First-principles data

We ran one-shot HSE06 on r2SCAN+rVV10 orbitals and geometries on a free-standing (-111) slab of monoclinic (P21/c) HfO2 with 3 cation layers (4 H2O adsorbed on each surface per 44 Å² cell) (remark: the same calculation in r2SCAN+rVV10 missed its lab check) and found that its specific surface energy (mean of both faces, relative to the crystal and free H2O at 0 K) is -0.30 J/m² and its total-energy change on adsorption per H2O added to the pristine slab (negative if stabilizing) is -0.975 eV.
When a free-standing (010) film of 12 cation layers cut from polar orthorhombic (Pca21) Hf0.5Zr0.5O2 (polar axis c, Hf and Zr in alternate planes, bare) is calculated with LDA on r2SCAN+rVV10 geometries (remark: not checked against measurements), the specific surface energy (mean of both faces) is 2.02 J/m², the energy with respect to the bulk monoclinic (P21/c) phase is 322.4 meV per cation, the E_rel of the parent crystal (reference: bulk monoclinic P21/c) is 43.3 meV per cation and the magnitude of the vacuum-level step across the film is 0.00 eV.
When a polar o-phase (Pca21) ZrO2 (110) film with 8 layers of metal ions and vacuum on both sides (c as polar axis, peroxo groups on both surfaces from 3 additional O per 37 Å² on each) is calculated with one-shot HSE06 on r2SCAN+rVV10 orbitals and geometries (remark: not checked against measurements), the specific surface energy (mean of both faces, relative to the crystal and free O2 at 0 K) is 2.26 J/m², the energy measured from the monoclinic (P21/c) bulk and a reservoir of free O2 at 0 K is 718.3 meV per cation, the E_rel of the parent crystal (reference: bulk monoclinic P21/c) is 62.4 meV per cation, the ΔE_rxn for bare film + O2 → surface peroxide, per O added (negative if exothermic) is 0.565 eV and the IP − IP_bare (each from the bulk valence band edge and averaged over both faces) is 1.98 eV.